DFT results

Q: What does DFT-HSE06 give for AuPdTi4V2 (space group No. 6) (remark: doubtful: it includes the strain energy of another functional's geometry)?
A: The mixing energy relative to Ti2VAu and Ti2VPd in the Ama2 structure is -4.165 meV per atom.